{"formula": "potassium ruthenium oxide KRuO3", "sg": "R-3m", "case": "(10-11) facet, 4.5 Å film", "xc": "DFT (PBEsol)", "surface formation energy [J m-2]": 0.46}
{"formula": "(10-10)-oriented Rb3HCl2 surface", "sg": "P-3m1", "case": "11.7 Å film", "xc": "PET-OMAD-S (machine-learned potential)", "surface formation energy [J m-2]": 0.28}
{"formula": "InAlPAs", "sg": "I212121", "case": "neutral missing P atom, 32-atom cell", "xc": "DFT (PBEsol)", "remark": "doubtful", "M_tot per cell [μB]": 0.159, "maximum atom-resolved spin moment [μB]": 0.012}
{"formula": "Ti-Ta-Al compound Ti5TaAl6", "sg": "Cmmm", "case": "neutral missing Ti atom (next to 8 Al, 1 Ta and 3 Ti), 36-atom cell", "xc": "HSE06 hybrid DFT", "density of electronic states g(E) within roughly 0.4 eV on either side of the Fermi level [states/eV per atom]": 0.546}
{"formula": "Mg-Au-In compound MgAuIn", "sg": "F-43m", "xc": "MACE-MPA-0 (machine-learned potential)", "softest optical mode frequency at q = 0 (negative if unstable) [cm-1]": 112.3}
{"formula": "Na2ThF6", "sg": "P321", "case": "(10-10) surface, 20.7 Å film", "xc": "r2SCAN+SOC", "EA [eV]": 0.99}
{"formula": "Pb4Cd2SnTe7", "sg": "Cm", "xc": "DFT-LDA", "theoretical E_LUMO − E_HOMO [eV]": 0.000}
{"formula": "strontium magnesium zinc germanide SrMgZn2Ge2", "sg": "P-3m1", "case": "neutral antisite Mg on the Ge sublattice, 24-atom cell", "xc": "DFT (PBEsol)", "average displacement of first-nearest-neighbor atoms away from the defect site [Å]": 0.060, "displacement d_max of the most displaced host atom [Å]": 0.242}
{"formula": "Sn4GeTe5", "sg": "I4", "case": "(100) surface, 4.9 Å film", "xc": "DFT-LDA", "theoretical band gap [eV]": 0.57}
{"formula": "Pt-Ni-Cu-Al compound PtNiCu2Al6", "sg": "Cm", "case": "(010) facet, 6.2 Å film", "xc": "DFT-LDA", "theoretical band gap [eV]": 0.00}
{"formula": "potassium copper vanadium sulfide K2CuVS4", "sg": "Fddd", "xc": "SevenNet-l3i5 (machine-learned potential)", "E_f [eV atom⁻¹]": -1.04}
{"formula": "WMo2S5Te", "sg": "Cm", "case": "sheet, 1 layer", "xc": "MGGAC", "remark": "doubtful", "E_vac − E_VBM [eV]": 5.58}
{"formula": "Ba3Ti2InO9", "sg": "P-3m1", "case": "neutral Ba interstitial, 30-atom cell, from the pure elements", "xc": "r2SCAN meta-GGA", "formation energy E_f [eV]": 2.25}
{"formula": "CuS2 (copper disulphide)", "sg": "R-3m", "case": "neutral missing Cu atom, 24-atom cell", "xc": "r2SCAN meta-GGA", "density of electronic states g(E) within roughly 0.4 eV on either side of the Fermi level [states/eV per atom]": 0.409}
{"formula": "Cs2FeNiC6N6", "sg": "Fm-3m", "case": "neutral antisite N on the C sublattice, 32-atom cell", "xc": "DFT (PBEsol)", "M_tot per cell [μB]": 3, "maximum atom-resolved spin moment [μB]": 1.479}
{"formula": "Li4HF3", "sg": "Pm-3m", "case": "Cl substituting for F, 1 in 12", "xc": "DFT (PBEsol)", "a-axis lattice constant [Å]": 4.105, "average nearest-neighbor distance at the 6-coordinate dopant site [Å]": 2.240, "change in average atomic volume [%]": 7.733}